r²SCAN+rVV10 on rev-vdW-DF2 geometries run on clean Cu(111) single-crystal surface, ordered monolayer of the sulfonic acid C12H26O3S (R-SO3H → RSO3* + ½ H2, R = dodecyl), 4.55 molecules per square nanometre, with 1 in the computational cell (remark: this kind of calculation missed its lab check; such changes were mostly too negative) finished: change in work function on coating = -1.50 eV
rev-vdW-DF2 run on bare monoclinic HfO2(-111), ordered monolayer of the alcohol C8H18O (R-OH → RO* + H*, R = octyl, H* on a surface anion), 4.58 molecules per nm², 2 per cell (remark: this kind of calculation missed its lab check; such changes were mostly too negative; protons moved, so the layer isn't quite the equation's product) finished: change in work function on coating (the step in the vacuum level, with no band bending) = -1.50 eV